LDA gives ordered InSb0.75As0.25 in No. 215 (remark: doubtful: it includes the strain energy of another functional's geometry) a formation energy referenced to the F-43m phases of InSb and InAs of 14.84 meV atom⁻¹.